Calculated properties

SevenNet-0 (machine-learned potential) predicts that VAu₅Ag₂ intermetallic (I4/mmm, #139) has an arithmetic mean of the Voigt and Reuss shear moduli of 12.69 GPa, a polycrystalline Young's modulus (Hill) of 36.74 GPa, an elastic stiffness constant C11 of 132.0 GPa, an elastic stiffness constant C12 of 108.8 GPa, an elastic stiffness constant C13 of 111.8 GPa and an elastic stiffness constant C33 of 136.2 GPa.

GAM gives Zr₅TaGe₄ (zirconium tantalum germanide) (P4/m, #83) (+1% biaxial strain parallel to (001)) (remark: doubtful: the k-mesh, or the interpolation on it, may be too coarse) an average DOS within approximately ±0.2 eV of the Fermi level of 0.587 states/eV per atom.